clean Si(100)-p(2×2) with buckled dimers vs. amorphous SiO2 with 4.1 OH/nm², initial uptake of SnCl4 with no inhibitor, P_prec = 10 Pa | transition-state theory on HSE06-D3(BJ)//r2SCAN+rVV10 (no better than guessing on published processes) (remark: r2SCAN+rVV10 missed its lab check on sticking probabilities; first steps on ideal surfaces, not a film's selectivity; one patch of a glass that a learned potential made; the slab has a lower form; this approach missed its lab check on selectivity; uptake on SiO2 may be too low; uptake on bare Si may be too high) | log10[r_uptake(bare Si)/r_uptake(SiO2)] at 250 °C: 4.6 | log10[r_uptake(bare Si)/r_uptake(SiO2)] at 400 °C: 4.5 | log10[r_uptake(bare Si)/r_uptake(SiO2)] at 550 °C: 4.4
substitutional N on the O site in amorphous Ga-Zn-O (Ga:Zn = 1:1), at an O position whose bonds measured 1.83 and 1.88 Å to Ga and 1.99 Å to Zn before the defect was introduced | hybrid DFT (HSE06) (remark: a learned potential made the glass; not checked against measurements, and a related check on crystals missed; a single hole may be bound too weakly; one site in one model) | effective correlation energy U_eff: 0.23 eV
cymene adsorbed on Ru(10-11), cymene: p-cymene | r2SCAN+rVV10//rev-vdW-DF2 (remark: the same calculation in rev-vdW-DF2 missed its lab check on binding energies) | harmonic Gibbs free energy of adsorption at 10 Pa and 200 °C: -2.03 eV | harmonic Gibbs free energy of adsorption at 10 Pa and 300 °C: -1.71 eV | harmonic Gibbs free energy of adsorption at 10 Pa and 400 °C: -1.40 eV
initial complex formed between GaF3 and N2H4 in the gas phase before protolytic cleavage to Ga(NH2NH)F2 and HF, calculated as a singlet | r2SCAN-D4//ωB97X-D3(BJ) (remark: not checked against measurements) | enthalpy relative to the separated reactants at 298 K: -166.8 kJ mol⁻¹
a-InGaZnO4 obtained at a quenching rate of 3 K ps⁻¹, O atom (bonded to 2 In and 2 Zn; 3.70 Å from the defect) at an O vacancy holding one H (charge -1; as H on metal; the missing O was bonded to 3 In; nearest metals In at 1.6 Å, In at 2.1 Å, In at 2.2 Å, Ga at 2.9 Å and Ga at 3.5 Å) | LAK on r2SCAN geometries (remark: such values missed their lab check; a learned potential made the glass; metals trap two of the electrons, and in HSE06 such forms are almost never as stable as charge +1) | C_Q (e²qQ/h) of ¹⁷O: 2.61 MHz
TiN (100), bare, reaction Mo(PhEt)2 → C16H19Mo* + H* (by C-H scission, with the H going to the surface's N; Mo(PhEt)2 = bis(ethylbenzene)molybdenum), at a gas pressure of 10 Pa, in a 1.16 nm² simulation cell | transition-state theory on rev-vdW-DF2//r2SCAN+rVV10 (remark: this method missed its lab check on sticking probabilities; crowded by its periodic images; with estimated vibrations) | log10 of the rate constant from the adsorbed state in s⁻¹ at 250 °C: 2.4
monoclinic (P21/c) HfO2 with Ti on 18.8% of the cation sites, stress-free, one quasi-random Hf26Ti6O64 cell | r2SCAN+rVV10 | effective coordination number around Ti: 5.8 | mean bond distance of Ti to its bonded neighbours: 2.001 Å | effective coordination number around Hf: 6.7 | mean bond distance of Hf to its bonded neighbours: 2.119 Å | effective coordination number around O: 3.4 | mean bond distance of O to its bonded neighbours: 2.097 Å
lone Ni adatom on a suspended 1T-PtSe2 sheet, one layer thick, with a single Pt vacancy, landing site when arriving from above, periodic 47-atom sheet | HSE06+rVV10 on r2SCAN+rVV10 geometries | ε_HOMO relative to E_vac on the atom's side: -5.59 eV | LUMO energy relative to the vacuum level on the atom's side: -4.64 eV
pair of neutral Li and Hg atoms in vacuum, lowest-energy state found, with respect to the isolated atoms | scalar-relativistic r2SCAN (remark: not checked against measurements) | interaction energy ΔE_int at 2.6 Å: -0.170 eV
the reaction Ti(CH3CH(CH3)O)4* → Ti(CH3CH(CH3)O)3(CH3C(CH3)O)* + H* on Si-terminated C49-TiSi2(021) (axes a < c < b) | r2SCAN+rVV10//rev-vdW-DF2 (remark: this method puts whole depositions too far uphill) | energy of reaction with all species adsorbed separately: -0.42 eV
gas-phase dissociative ionization e⁻ + InMe(NCO) → InMe + NCO⁺ + 2 e⁻ | CCSD(T)//ωB97X-D3(BJ) (remark: not checked against measurements) | thermochemical reaction threshold ΔE(0 K): 14.25 eV
bare (110) face of molybdenum, reaction MoCl5 → MoCl4* + Cl* at a full inhibitor layer of bis(dimethylamino)dimethylsilane (bound by SiMe2(NMe2)2 → SiC6H17N2* + ½ H2; 2.0 per nm²), at a gas pressure of 10 Pa, in a 1.54 nm² simulation cell | transition-state theory on r2SCAN+rVV10 (remark: not checked against measurements; from a constrained structure, not a true saddle; the inhibitors move aside, over an unknown barrier; with estimated vibrations) | log10 of the reaction probability at 400 °C: 0.0